DFT results

HSE06 predicts that a randomly mixed alloy of SnS$_{1-x}$Te$_{x}$ (x = 0.5) (Pnma, No. 62) has a gaps to the conduction edge at other points (near k = (0, 0.32, 0)) of 1.16 eV, a gaps to the conduction edge at other points (near k = (0, 0.49, 0.12)) of 1.30 eV, a gaps to the conduction edge at other points (near k = (0, 0.3, 0.24)) of 1.30 eV and a gaps to the conduction edge at other points (near k = (0, 0.36, 0.13)) of 1.54 eV.